formula  space group  system  method  remark  surface energy per unit area [J/m^2]
HfZr$_{3}$NbN$_{5}$  I4mm, tetragonal  (110) surface plane, 9.0 Å thick film  PET-OMAD-S (machine-learned potential)  doubtful: the cells may differ in a second way, such as a distortion that only some of them made, so their differences needn't come from the stated change  1.30
MgCd2Se3  P-3m1  (10-10) surface, 10.3 Å film  MS2  doubtful: it includes the strain energy of another functional's geometry  0.71
W$_{5}$Ag$_{2}$  C2/m, monoclinic  (110) surface plane, 8.7 Å thick film  HSE12s  doubtful: it includes the strain energy of another functional's geometry  2.94
AuAgCuIn  P3m1, trigonal  (11$\bar{2}$0) surface plane, 8.9 Å thick film  DFT (PBEsol)  -  0.73
NbW$_{4}$Mo  P3m1, trigonal  (11$\bar{2}$0) surface plane, 9.0 Å thick film  HSE06 hybrid DFT  doubtful: it includes the strain energy of another functional's geometry  3.49
Ag$_{3}$In  P6$_{3}$/mmc, hexagonal  (0001) surface plane, 9.5 Å thick film  DFT-LDA  doubtful: it includes the strain energy of another functional's geometry  1.03
MgYAu$_{2}$  P6$_{3}$/mmc, hexagonal  (10$\bar{1}$0) surface plane, 12.0 Å thick film  SOGGA  doubtful: it includes the strain energy of another functional's geometry  1.56
Nb$_{10}$Ge$_{7}$  P$\bar{3}$1m, trigonal  (10$\bar{1}$1) surface plane, 8.4 Å thick film  DFT (PBEsol)  -  2.06
Ti$_{3}$Ir$_{2}$Pt  P4/mmm, tetragonal  (110) surface plane, 8.1 Å thick film  DFT (PBEsol)  -  2.45
TaRuSi  Pnma, orthorhombic  (010) surface plane, 3.8 Å thick film  HSE06 hybrid DFT  doubtful: it includes the strain energy of another functional's geometry  2.83
VAu$_{8}$  I4/mmm, tetragonal  (001) surface plane, 6.0 Å thick film  SevenNet-0 (machine-learned potential)  not the ground state  1.00
RbSnCl3  P21/m  (100) surface, 5.5 Å film  MACE-MPA-0+D3(BJ) (machine-learned potential)  -  0.19
Ti$_{2}$Ni$_{3}$Cu$_{3}$  R32, rhombohedral  (10$\bar{1}$0) surface plane, 9.8 Å thick film  DFT (PBEsol)  -  2.32
silver astatide (AgAt)  F$\bar{4}$3m, cubic  (110) surface plane, 14.1 Å thick film  PET-MAD-S 1.6 (machine-learned potential)  -  -0.07
Cu2ZrS3  C2/m  (001) surface, 12.8 Å film  r2SCAN meta-GGA  -  0.45
Mg$_{4}$RhNi  P4/mmm, tetragonal  (110) surface plane, 6.6 Å thick film  HSE06 hybrid DFT  doubtful: it includes the strain energy of another functional's geometry  1.27